[r2SCAN+SOC] (110) La2Rh2Ga surface (No. 64), 7.6 Å film (remark: doubtful: it includes the strain energy of another functional's geometry): surface energy per unit area = 1.13 J m⁻²
[r2SCAN+D3(BJ)] AgNCO (P21/m), W substituting for Ag, 1 in 8: cell parameter a = 3.252 Å, lattice parameter b = 6.148 Å, length of lattice vector c = 5.754 Å, doped-site bond distance d_avg, averaged over the 2 nearest neighbours = 2.090 Å, relative change in mean atomic volume = 1.245 %
[PET-OMat-S (machine-learned potential)] Ca3Au3PSb2 (No. 189): Voigt–Reuss–Hill shear modulus = 21.60 GPa, VRH-averaged elastic modulus E = 57.91 GPa, C11 = 100.3 GPa, C12 = 49.64 GPa, C13 = 42.49 GPa, C33 = 80.10 GPa
[PET-OMat-S (machine-learned potential)] Nb4Mn4Ni4AlGa3 (P-43m): vt (polycrystal) = 2.440 km/s, θD from the mean sound velocity = 344.3 K
[GGA-PBEsol] (11-20) CsCrTe2 surface (No. 166), 8.3 Å film: maximum local spin moment = 3.216 μ_B
[r2SCAN+rVV10] ScS (P63/mmc), W substituting for Sc, 1 in 16: substitution energy E_sub = 5.33 eV
[r2SCAN+rVV10] Ba2SrCr2O8 (R3m), neutral Ba vacancy (6-fold site), 26-atom cell, from the pure elements: formation enthalpy = 6.26 eV
[r2SCAN+SOC] SrCd2Ge2 (No. 139): electronic density of states near the Fermi level (within about 0.4 eV) = 0.325 states/eV per atom
[BEEF-vdW] In3Ga3N2As4 (No. 8), nitrogen-site phosphorus, 1 in 6 (remark: doubtful: it includes the strain energy of another functional's geometry): substitution energy E_sub = -0.90 eV
[r²SCAN] SrCuBiS3 (P21/m), (010) surface, 3.9 Å film: IP = 4.57 eV
[GGA-PBEsol] Hf6Ti6Al3In (No. 42): mean atomic volume = 18.5 A^3/atom
[HSEsol] Y2S2Se (No. 71): computed minimum direct band gap = 3.092 eV